DFT results

Compound; Symmetry; Functional; Result
AuZn; R-3m; DFT (PBEsol); "mass density 13.96 g cm⁻³; average nearest-neighbor distance 2.732 Å; a-axis length 2.884 Å; unit cell dimension c 12.99 Å; shortest interatomic distance involving Au 2.732 Å"
Al3 O6 Y1; R3; GLLB-SC; electron band mass 0.46 mₑ